Computed values

[rev-vdW-DF2] acetylacetonate ligand transfer to the Al/Ni-terminated NiAl(110) surface (Al(C2H5)2(acac)* → Al(C2H5)2* + acac*), acac: acetylacetonate (remark: this method puts whole depositions too far uphill): reaction energy at infinite separation of the adsorbed species = 0.45 eV
[RPBE//r²SCAN+rVV10] adsorbate-free Ir(111), reaction GaMe3 → GaMe2* + Me* (dissociative adsorption), 1.02 nm² cell (remark: not checked against measurements): reaction energy from separated reactants to product = -0.65 eV
[optB88-vdW//rev-vdW-DF2] dissociation of adsorbed AlI2 into AlI* and I* on Al-terminated Al3Ti(110) (remark: this method puts whole depositions too far uphill): reaction energy at infinite separation of the adsorbed species = 0.29 eV
[RPBE//rev-vdW-DF2] dissociation of adsorbed CH3C(CH)NH into CH3C(CH)N* and H* on Si-terminated CoSi2(111) (remark: not checked against measurements): reaction energy at infinite separation of the adsorbed species = 0.45 eV
[RPBE//r²SCAN+rVV10] clean copper (111) surface, reaction C4H10O3P* → C4H9* + HO3P* at a full inhibitor layer of butylphosphonic acid (bound by BuPO3H2 → PC4H10O3* + ½ H2; 5.4 per nm²), 1.48 nm² cell (remark: r2SCAN+rVV10 missed its lab check on layers' densities and losses; other bonds change too; the products may lie far above their lowest places): reaction energy to the adsorbed products = 2.57 eV
[r²SCAN+rVV10//rev-vdW-DF2] scission of surface-bound CCCCC into surface-bound CCC and C2 on Mo(321) (remark: not checked against measurements): reaction energy at infinite separation of the adsorbed species = -0.65 eV
[r²SCAN+rVV10//rev-vdW-DF2] bond-breaking step that turns adsorbed Ti(NH)I3 into adsorbed Ti(NH)I2 plus iodine adatom on N/Ti-terminated TiN(100) (remark: this method puts whole depositions too far uphill): reaction energy at infinite separation of the adsorbed species = 0.32 eV
[optB88-vdW//rev-vdW-DF2] surface reaction Me-amd(ads) + N2H4(ads) → HMe-amd(ads) + NH2NH(ads) on Ru(0001), HMe-amd: N,N'-dimethylacetamidine, Me-amd: N,N'-dimethylacetamidinate (remark: not checked against measurements): reaction energy at infinite separation of the adsorbed species = -0.33 eV